Computed values

## cubic CoSi(110)/cubic BeSe(110)
r²SCAN+rVV10 results
d_min (film–substrate): 2.17 angstrom
interface dipole barrier: 0.198 eV

## face-centered cubic Pd(110)/SiC(110) (F-43m) interface, fit 2
r²SCAN+rVV10 with HSE06 band edges results
remark: this method failed a lab check: a barrier's change between two metals on one substrate
Schottky barrier height for electrons: 0.867 eV
Schottky barrier height for holes: 1.36 eV
experiment: Pd on SiC: Schottky barrier for electrons 1.2 eV (300 K, n-type; average where reported values spread)